ordered PbS0.625Se0.375 (P2/m), neutral point defect v_S (site 4 of 4), supercell of 32 atoms by hybrid DFT (HSE06) => computed gap between filled and empty levels 0.000 eV
InGa2AsSb2 (P3m1) by SCAN => computed gap between filled and empty levels 0.000 eV
In3Al2P3As2 (Imm2), neutral In-on-As antisite (next to 4 In), 30-atom cell by WC => computed gap between filled and empty levels 0.000 eV
SnC2N2S2 (P-1), As substituting for S (site 1 of 2), 1 in 8 by DD-RSH-CAM => computed gap between filled and empty levels 1.671 eV, net spin moment of the cell 1 μB, largest spin moment on one atom 0.378 μB
FeIn2Se4 (I-4) by AM05 => computed gap between filled and empty levels 0.000 eV
SrSiO3 (Pm-3m), Mo substituting for Sr, 1 in 7 by hybrid DFT (HSE06) => computed gap between filled and empty levels 2.022 eV, net spin moment of the cell 4 μB, largest spin moment on one atom 3.396 μB
Mn3Al9Si (P63/mmc), Pb substituting for Al (13-fold site), 1 in 18 by hybrid DFT (HSE06) (remark: doubtful: the moment doesn't fit the electron count, so bands are partly filled on this k-mesh) => computed gap between filled and empty levels 0.000 eV, net spin moment of the cell 11.24 μB, largest spin moment on one atom 2.626 μB
black P (Cmce), C substituting for P, 1 in 24 by PBEsol+D3 (remark: doubtful: it relaxed to a cell whose proportions differ from the given one's by over 8%) => computed gap between filled and empty levels 0.000 eV
Pb4Cd2SnTe7 (Cm), neutral point defect Cd_Pb (site 2 of 4), supercell of 42 atoms by DFT (r2SCAN) => computed gap between filled and empty levels 0.183 eV
HgTe (F-43m), B substituting for Hg, 1 in 16 by DFT (PBEsol) => computed gap between filled and empty levels 0.000 eV
Y4Ru6SiGe9 (P-1), two dopants in close proximity by hybrid DFT (HSE06) => computed gap between filled and empty levels 0.000 eV
PtPd12Sn3 (P4/mmm), neutral point defect v_Pd (site 3 of 5), supercell of 32 atoms by hybrid DFT (HSE06) => computed gap between filled and empty levels 0.000 eV